First-principles data

## sodium lithium indium phosphide NaLi₂InP₂ [P-3m1, no. 164]
mBJ results
electron effective mass m*: 0.53 mₑ

## CaPd₂PSi [I4mm, no. 107]
r2SCAN results
phonon-limited basal-plane resistivity at room temperature: 36.69 μΩ·cm
e-ph resistivity at room temperature (I ∥ c): 15.28 μΩ·cm
λ: 0.448
electronic MFP λe (T = 300 K): 7.318 nm